clean TiN(100) after replacing N with 2 O at 1.4 nm⁻², recoil ejection of TiO2 from the surface, one trajectory at a recoil energy of 13.15 eV, collective outward-normal kick to TiO2 including bridging ligands, 4 Ti-N and 4 O-Ti surface bonds, Ti 1.65 Å below the highest atom, 0.71 nm² cell, 0 K by r2SCAN molecular dynamics => mag. moment on the TiO2 (atomic spheres, 97.62 fs) 0.65 Bohr magnetons, mag. moment on the TiO2 (atomic spheres, 122.35 fs) 0.34 Bohr magnetons, mag. moment on the TiO2 (atomic spheres, 151.57 fs) 0.17 Bohr magnetons